Simulation summary

With r2SCAN, we obtain for platinum dialuminide in #225 (fluorite-type structure, in tension along [110], other stresses relaxed) (remark: past the first instability in r2SCAN) a length of the most stretched Pt–Al bond at 20% tensile strain of 2.839 Å, a length of the most stretched Pt–Al bond at 21.2% tensile strain of 2.861 Å and a length of the most stretched Pt–Al bond at 21.9% tensile strain of 2.873 Å.